DFT results

With DD-PBE0 on HSE06 geometries, we obtain for the scandium-scandium pair (ScHf–ScHf) in monoclinic hafnium oxide [No. 14] (charge -1, spin 1/2, about C1 symmetry, nucleus: Hf with 7 O at 2.04 to 2.23 Å, 2.21 Å from the atom with the most spin) (remark: this charge is never the stable one) an integrated spin magnetization in the atom's Voronoi volume of -0.012 electrons. With LAK on r²SCAN geometries, we obtain for an O atom (neighbours Zn at 1.94 Å (which has 3 O), Zn at 1.98 Å (4 O), Zn at 1.98 Å (4 O), In at 2.16 Å (5 O); 3.17 Å from the defect) at an O vacancy (charge +2; the missing O was bonded to 1 In and 2 Zn; nearest metals In at 2.2 Å, Zn at 2.7 Å, Zn at 2.8 Å, Zn at 2.8 Å and Zn at 3.0 Å) in amorphous InGaZnO_x (In/Ga/Zn molar ratio 5/1/6) (remark: such values missed their lab check; a learned potential made the glass; includes a lasting rearrangement of the glass; the sign means little, as η is near 1) a NQCC C_Q for ¹⁷O of -2.26 MHz and an electric field gradient asymmetry parameter of 0.90. With hybrid DFT (HSE06), we obtain for the nitrogen vacancy with an added chlorine atom near the interface of Si3N4 deposited on the polar faces of Al0.25Ga0.75N (1.2 Å into a-Si3N4 from interface 1, where Si3N4 meets the metal-polar (0001) face of Al0.25Ga0.75N) (remark: one site in one model; includes a wider rearrangement of the stack; not checked against measurements) a detachment energy of chlorine as a free atom, with the charge state staying at 0 of 1.47 eV and an E_bind(Cl) (isolated-atom reference, exothermic positive, E_F = E_CBM of Al0.25Ga0.75N) of 0.90 eV. Calculations on CH3 on Co/Si-terminated CoSi(100) + 0.6 iPr-dad/nm² precoverage (1.56 nm² cell, iPr-dad: 1,4-diisopropyl-1,4-diazabutadiene) with r²SCAN+rVV10//rev-vdW-DF2 (remark: the same calculation in rev-vdW-DF2 missed its lab check on clean surfaces; the energy of spin polarization is rev-vdW-DF2's; the slab's lower magnetic state isn't used; the clean surface's cell may differ in width) yield a change in adsorption energy relative to the clean surface (positive = weaker binding) of -0.01 eV.